- Ca5Pu3N8 [R-3m, #166]: r2SCAN NN Pu–N separation 2.30 Å, NN Ca–N separation 2.47 Å
- Ba3Au4Ga2 [C2/m, #12]: r2SCAN NN Au–Ga separation 2.60 Å, NN Ba–Au separation 3.41 Å